First-principles data

TaMnB4 (space group P6/mmm), neutral B on the Mn site, 48-atom simulation cell
functional: DFT-PBEsol
density of states within about 0.4 eV of the Fermi energy: 0.294 states/eV per atom
degree of spin polarisation around EF: -11.82 %
largest local magnetic moment (spin contribution): 2.093 μB

Ti3Pd2(101) (space group P4/mmm), film 11.2 angstroms in thickness
functional: DFT-PBEsol
density of states within about 0.2 eV of the Fermi energy: 1.254 states/eV per atom
degree of spin polarisation around EF: 8.16 %
largest local magnetic moment (spin contribution): 0.874 μB

CuInTe2 (space group I-42d), Sc-on-Cu substitution, 1/8 substitution
functional: r2SCAN+D3(BJ)-ATM
remark: doubtful: the moment doesn't fit the electron count, so bands are partly filled on this k-mesh
net spin magnetisation per cell: 0.501 μB
largest local magnetic moment (spin contribution): 0.224 μB

La2Ni2Ga(010) (space group C2/c), film 8.2 angstroms in thickness
functional: DFT-r2SCAN
mean nearest-neighbor separation: 2.554 Å
separation of the film's two opposite outermost atomic planes: 7.039 Å
shortest interatomic contact: 2.329 Å

ZrS2 (space group R-3m), 2D sheet, 5L
functional: N12
me*: 0.52 m0

YBCO-124 (Ba2YCu4O8), Li substituting for Cu (site 1 of 2), 25% Li
functional: AM05
density of states within about 0.4 eV of the Fermi energy: 0.614 states/eV per atom

CdHgZn3Se5(100) (space group Imm2), film 4.1 angstroms in thickness
functional: HSE03
conduction band minimum below the vacuum level: 3.45 eV

As4SeS3Br4 (space group Cm)
functional: DD-r2SCANH
calculated E_gap: 2.36 eV

Cd5S3Te2(100) (space group Imm2), film 8.6 angstroms in thickness
functional: DFT (LDA)
remark: doubtful: it includes the strain energy of another functional's geometry
surface energy σ: 0.39 J/m²

Ca6HfSe5S3 (space group Fmm2)
functional: AK13
me*: 0.98 m0

Zr2PdPtGe2 (space group Pmc2_1)
functional: WC
density of states within about 0.4 eV of the Fermi energy: 0.305 states/eV per atom

AlN (space group R3m), neutral Al vacancy (site 1 of 5), 70-atom simulation cell
functional: DFT-HSE06
calculated maximum gap around the Fermi energy: 2.520 eV
calculated gap between the highest occupied and lowest unoccupied levels: 1.371 eV
net spin magnetisation per cell: 3 μB
largest local magnetic moment (spin contribution): 0.542 μB
experimental value: undoped AlN (2H, P63mc): band gap = 6.05 eV (direct)